Calculated properties

[PBE] Zn6Se2STe3 (space group P31m): calculated energy gap = 0.4 eV
[PBE] Ta3CN2 (space group R32), B_N, 1 in 8: D(E) averaged from about 0.4 eV below to about 0.4 eV above EF = 0.535 states/eV per atom
[PBE0] GaInO3 (space group R3), Zn_In (3-fold site), 25% Zn: calculated HOMO-LUMO energy gap ΔEHL = 0.000 eV, net μ_spin per cell = 1 μ_B, maximum atom-resolved spin moment = 0.164 μ_B
[PBEsol] (10-10) HfTiN2 surface (space group P-3m1), 7.9 Å film: E_surf = 1.9 J/m²
[CHGNet 0.3.0 (machine-learned potential)] (101) CuO surface (space group P42/mmc), 7.6 Å film: E_surf = 0.5 J/m²
[r2SCAN] MnZnCl4, nanosheet: EA = 3.9 eV
[PBEsol] MgZn3O4 (space group Cm): a = 11.81 Å, b-axis lattice constant = 3.255 Å, unit-cell edge length c = 5.609 Å, volumetric mass density = 4.980 g cm⁻³, average nearest-neighbor distance = 1.969 Å, β (conventional cell) = 118.4 degrees
[PET-OMat-S (machine-learned potential)] MoWGe2Si2 (space group I41md): bulk modulus = 180 GPa